formula & symmetry & case & theory & remark & energy relative to the ferromagnetically initialized state [meV per Cr atom] \\
\hline
Cr1 Ru1 Sb2 & Pmc2_1, no. 26 & AFM ↑↓↑↓ & r2SCAN & doubtful & 135.5 \\
Cr1 I1 O6 Tl1 & C2, no. 5 & spiral magnetic structure, 120° turn angle & Hartree-Fock & doubtful: the k-mesh, or the interpolation on it, may be too coarse & -4.219 \\
Sc2CrAuC & Cmmm & spins up-up-down & WC & doubtful: it includes the strain energy of another functional's geometry & 16.10 \\
alpha-Sr2CrO4 & I4/mmm & spins 120° spiral & BLYP & doubtful: it includes the strain energy of another functional's geometry & 44.71 \\
Cr1 Cu1 O2 & P6_3/mmc, no. 194 & AFM ↑↓↑↓ & HSE06 & doubtful: the k-mesh, or the interpolation on it, may be too coarse & 0.139 \\
Ag2CrO2 & P-3m1 & spins up-up-down & PBEsol & doubtful & 18.89 \\
C2 Cr1 La1 & Amm2, no. 38 & spiral magnetic structure, 120° turn angle & PBEsol & doubtful & 74.74 \\
CaCrCoC2 & I-4m2 & spins up-up-down & LDA & doubtful: it includes the strain energy of another functional's geometry & 0.229 \\